First-principles data

Crystal; Space group; System; Theory; Remark; Binding energy of the complex (positive if association is favoured) [eV]
Mo; Im-3m; Ta-N pair (Ta on Mo's site and interstitial N), 108-site supercell, 2.19 Å apart, sharing 4 host neighbours, N beside 5 Mo; DFT (r2SCAN); not checked against measurements; 0.254